Calculations on Na3Cr2TiTe6 in C2/m with r²SCAN+rVV10 yield a valence-band hole effective mass at an angle of 12° to a of 0.43 m0, a m*h,b of 1.9 m0 and a hole effective mass at 12 degrees from the direction perpendicular to the ab plane of 3.0 m0.

With r²SCAN+rVV10, we obtain for C7H6AgNO2 in Pna21 an effective mass of holes in the a direction of 1.0 m0, a m*h,∥c of 3.0 m0 and a m*h,b of 19 m0.

Calculations on jeremejevite Al₆B₅O₁₅F₃ with r2SCAN yield a hole effective mass in the ab plane of 19 m0 and a m*h,∥c of 2.9 m0.

With r²SCAN+rVV10, we obtain for AgAsBr₄ in No. 15 a hole effective mass at 4 degrees from the direction perpendicular to the ab plane of 0.27 m0, a m*h,b of 1.3 m0 and a valence-band hole effective mass at an angle of 4° to a of 2.2 m0.

With r²SCAN+rVV10, we obtain for HgNp2I6 in P-31m a hole effective mass in the ab plane of 0.89 m0 and a m*h,∥c of 0.82 m0.

Calculations on C₂₂H₂₀CoN₆O₁₀ in No. 2 with r²SCAN+rVV10 yield an effective mass of holes in the a direction of 12 m0.

With r2SCAN, we obtain for Sr2Ag2IrO6 in C2/m a hole mass along an axis tilted 7° from [101] of 1.6 m0, a m*h,b of 2.1 m0 and a hole mass along an axis tilted 6° from [10−1] of 3.1 m0.

Calculations on BaSeO₄ in No. 88 with r2SCAN yield a hole effective mass in the ab plane of 4.6 m0 and a m*h,∥c of 6.3 m0.

With r²SCAN+U, we obtain for NiRb₃O₃ in No. 63 a m*h,∥c of 11 m0.

With r2SCAN, we obtain for ScP₅ in No. 11 a hole effective mass mh* at 5° from the (100) normal of 0.69 m0, a m*h,b of 0.76 m0 and a mh* (5° from c) of 1.0 m0.

Calculations on tetragonal ScKRb₂F₆ with r2SCAN yield a hole effective mass in the ab plane of 20 m0 and a m*h,∥c of 43 m0.

With r²SCAN+rVV10, we obtain for PoBr in No. 12 a hole effective mass at 13 degrees from the direction perpendicular to the ab plane of 0.50 m0, a valence-band hole effective mass at an angle of 13° to a of 2.7 m0 and a m*h,b of 2.8 m0.